DFT results

Task: estimate the r²SCAN result for Ti2Nb (space group P2_1/m, monoclinic).
Answer: density of states at the Fermi level 1.17 per eV per atom

Q: What does r²SCAN give for Sc2IrGe2 (space group C2/m, monoclinic)?
A: The density of states at the Fermi level is 0.41 per eV per atom.